Within DFT (r2SCAN), a Niᵢ⁰ center in NaNiO₆I in P312 (27-atom simulation cell) is found to have a cell spin magnetic moment of 4 μB and a maximum local spin moment of 0.918 μB.
A two-dimensional structure of GeTe in P2₁2₁2₁ (thickness of 2 layers) was studied in hybrid DFT (HSE06), where its ionisation energy equals 5.10 eV.